Computed values

1. antifluorite potassium selenide: DFT (PBEsol) bulk elastic modulus 18 GPa